Computed values

Within a mean-field microkinetic model on rev-vdW-DF2 (worse than guessing on published processes), thermal ALD of Cu on Cu(111) from [CuCl]3, then AlH3(N(CH3)3) (doses: 10 Pa for 2 s then 100 Pa for 10 s, with 5 s purges) (remark: this model missed its lab check; growth may be false or begin too cold, as the functionals may put it too far downhill; the cycles deposit an excess of the co-reactant's metal, off the film's composition, with solid CuAl favoured; the co-reactant alone keeps depositing its own metal) is found to have a net GPC (Cu, 100 °C) of 17 atoms/nm². A Zn atom (neighbours O at 1.99, 2.07, 2.21 and 2.22 Å; H at 1.67 Å; nearest metal Zn at 3.06 Å; 1.67 Å from the defect) at an O vacancy holding one H (charge -1; as H on metal; the missing O was bonded to 2 In, 1 Ga and 1 Zn; nearest metals Ga at 1.8 Å, In at 2.1 Å, In at 2.2 Å, Zn at 2.2 Å and In at 3.5 Å) in amorphous In-Ga-Zn-O (In:Ga:Zn = 5:1:3) was studied in HSE06 ΔSCF on r²SCAN geometries (remark: not checked against measurements; a learned potential made the glass; it may ionize in a larger cell; metals trap two of the electrons, and in HSE06 such forms are almost never as stable as charge +1; without the cell's charged background, about 0.2 eV higher per unit of positive charge), where its ΔBE(Zn 2p) relative to the Zn mean in the defect-free film equals -0.36 eV. An Al atom (bonded to 3 C, and to O of the surface) of intact adsorbed AlEt3 on bare anatase TiO2(101) (coverage 0.86 per nm²) was studied in HSE06 ΔSCF on r²SCAN+rVV10 geometries (remark: its lab check passed, but had no case like this; its calibration, in a metal, may not carry over; at best metastable, as a reacted form is lower), where its Al 2p3/2 BE (vs. E_vac of the adsorbate-free surface, one-point calibration to experiment) equals 77.50 eV. Within HSE06, N on O's site next to interstitial H in MgO (Fm-3m) (charge +1, spin 1/2, about Cs symmetry, nucleus: O with 6 Mg at 2.05 to 2.12 Å, 3.0 Å from the atom with the most spin, mean of 2 alike) is found to have a ¹⁷O A-tensor eigenvalue of smallest magnitude of 1.70 MHz, a ¹⁷O A-tensor eigenvalue of intermediate magnitude of 1.75 MHz, a principal component of A(¹⁷O) with the largest absolute value of -4.69 MHz and a core-polarization contribution to the ¹⁷O isotropic hyperfine coupling constant of 1.54 MHz. Within r²SCAN+rVV10, the etch step (*O)SiF3 + HF(g) → *OH + SiF4(g) (HF breaking the last Si-O back bond; once the site has reacted with 2 HF) on amorphous SiO2 with a free OH density of 1.4 nm⁻² (at the Si atom initially coordinated to three F at 1.56, 1.57 and 1.58 Å and one O at 1.59 Å, breaking the 1.59 Å bond, 1.45 nm² supercell) (remark: one patch of a glass that a learned potential made; one site of one small amorphous model; the surface is metastable, as it has a lower form) is found to have a Si-F distance at the transition state (a bond that the reaction forms) of 1.87 Å, a O-H distance at the transition state (a bond that the reaction forms) of 1.18 Å, a fluorine–hydrogen separation in the transition state for the bond that breaks of 1.19 angstrom, a silicon–oxygen separation in the transition state for the bond that breaks of 1.73 angstrom and a lower bound on the imaginary frequency of the transition state of 744 1/cm. A Ga vacancy with added 2 H (charge -1; 2.4 Å into the amorphous InGaZnO4 from the interface; nearest its centre are H at 1.3 Å, H at 1.4 Å and O at 1.6 Å) in a stack of amorphous SiO2 on amorphous InGaZnO4 was studied in PBEsol on HSE06 geometries (remark: atoms' shifts narrowly missed their lab check; one small model of the interface; includes a wider rearrangement of the stack; atoms move off their sites), where its defect-induced initial-state In 3d CLS of a single atom at 3.5 Å from the centre of the defect equals -0.19 eV, its defect-induced initial-state O 1s CLS of a single atom at 3.8 Å from the centre of the defect equals -0.56 eV, its defect-induced initial-state O 1s CLS of a single atom at 3.9 Å from the centre of the defect equals 0.05 eV, its defect-induced initial-state In 3d CLS of a single atom at 4.0 Å from the centre of the defect equals -0.15 eV, its defect-induced initial-state O 1s CLS of a single atom at 4.1 Å from the centre of the defect equals -0.75 eV and its defect-induced initial-state O 1s CLS of a single atom at 4.2 Å from the centre of the defect equals 0.43 eV. A top Al atom (originally bonded to 3 O) carrying 3 Cl and 2 NMe3 (the surface has 3 H on its O atoms) on adsorbate-free α-Al2O3(0001) (simulation cell with a 1.37 nm² cross-section parallel to the surface) was studied in r²SCAN+rVV10 (remark: a state may be metastable), where its Bader charge q of the aluminum atom equals 2.48 e, its total ligand charge by Bader partitioning equals -2.46 e, its Al atom outward displacement equals 3.81 angstrom and its number of surface atoms still bonded to the Al atom equals 0. The Ge(Al)–V(Al) center in wurtzite aluminum nitride (charge 0, spin 1, about C1 symmetry, nucleus: Al with 4 N at 1.87 to 1.91 Å, 4.6 Å from the atom with the most spin) was studied in HSE06 (remark: the isotropic part lacks core polarization), where its ²⁷Al isotropic hyperfine coupling constant equals -14.0 MHz and its ²⁷Al dipolar hyperfine coupling b (A∥ = a_iso + 2b) equals 0.52 MHz. Within LAK on r²SCAN geometries, an O atom (bonded to 3 In and 1 Ga; 3.69 Å from the defect) at interstitial H (charge +1; as a hydroxyl; nearest metals Ga at 2.3 Å, In at 2.4 Å, In at 2.6 Å, Ga at 2.7 Å and In at 2.9 Å) in amorphous In-Ga-O with In:Ga = 1:2 (remark: such values missed their lab check; a learned potential made the glass) is found to have an electric quadrupole coupling constant C_Q of the O-17 nucleus of 1.21 MHz. The Be(B)–C(N) center in h-boron nitride (at the measured lattice, charge 0, spin 1, about C2v symmetry, nucleus: B with 2 N at 1.42 to 1.44 Å and 1 C at 1.50 Å, 1.5 Å from the atom with the most spin, mean of 2 alike) was studied in r²SCAN on HSE06 geometries (remark: the ground state is unsure; in a test radical the isotropic part was over 25% off the all-electron value), where its a_iso(¹¹B) equals -13.7 MHz and its axial part b of the boron-11 hyperfine tensor (where A∥ = a + 2b) equals 3.34 MHz. Within HSE06 ΔSCF on r²SCAN geometries, the Al(Ga)–Mg(Ga) center in monoclinic gallium(III) oxide (charge -1, on the Ga site with 6 O at 1.94 to 2.08 Å, atom: Mg with 6 O at 1.98 to 2.15 Å, part of the defect) (remark: such values missed their lab check, which had only other elements; the frozen core may make Mg's shifts 10 to 20% too large) is found to have a Mg 2p core-level binding energy shift relative to substitutional Mg on the Ga site in charge state -1 of 0.05 eV. Within PBEsol, Ni segregated to the coincidence interface between Cu(111) and C-terminated 3C-SiC(-1-1-1) (1 solute per 0.72 nm², 13:9 surface unit cell match, twist angle 13.9°, SiC strain -1.4% and -1.4%) (remark: the same calculation in r2SCAN missed its lab check; an idealized interface, with no sites tried inside the SiC; includes a transfer of charge that parted faces wouldn't have) is found to have a ΔW_sep per solute atom (Rice-Wang), solute on the SiC fracture surface, negative for embrittlement of -0.01 eV. Within r2SCAN, the B(Si)–Y(Hf) center in hafnon (hafnium silicate) (charge 0, Cs symmetry, local vibrational mode: the 2nd highest of 3) (remark: may lie within the host's longitudinal optical band) is found to have a KE(defect B)/KE(mode) of 0.44, a fractional contribution to the mode's kinetic energy from the larger contributor of 2 oxygen atoms 1.38 Å from the defect's boron of 0.13, a proportion of the vibrational mode's kinetic energy carried by an O neighbour 1.38 Å away from the B of the defect (lesser share of 2 such neighbours) of 0.13 and an angle between the c axis and the displacement of the defect B atom of 3 deg. the aqueous equilibrium [Ce(C2H6O7P2)(OH)(H2O)5]⁺ ⇌ [Ce(C2H5O7P2)(OH)(H2O)4] + H2O + H⁺ (ligand, in any protonation state: 1-hydroxyethane-1,1-diphosphonate) was studied in r²SCAN-D4/SMD//B3LYP-D4 with no outer waters and a literature proton hydration energy (remark: the same calculation in ωB97M-V/SMD missed its lab check; the method's mean absolute error on like measurements is 4.0 log units), where its acid dissociation constant (pKa) at 25 °C equals 1.6. Within r2SCAN, an In atom (bonded to 6 O at 2.01 to 2.58 Å) in amorphous In-Zn-O with In:Zn = 2:1 (pristine, quenched model 8) (remark: such values missed their lab check, which had only other elements; a learned potential made the glass; the sign means little, as η is near 1) is found to have a ¹¹⁵In NMR quadrupolar coupling parameter C_Q of -340 MHz and an asymmetry ηQ of the quadrupole coupling tensor of 0.92. the reaction RhCl3* → RhCl2* + Cl* on Rh(111) precovered with 7.0 CH3 per nm² (1.01 nm² cell) was studied in harmonic transition-state theory on RPBE//rev-vdW-DF2 (remark: the saddle has no imaginary mode on a rigid slab; may be too fast, as any rise to the separated fragments isn't counted), where its log10 of the rate constant of the forward reaction in s⁻¹ at 200 °C equals 6.4, its log10 of the rate constant of the forward reaction in s⁻¹ at 300 °C equals 7.4, its log10 of the rate constant of the forward reaction in s⁻¹ at 400 °C equals 8.1 and its log10(reaction probability per collision from the gas) at 300 °C, site blocking by the layer ignored equals -0.3.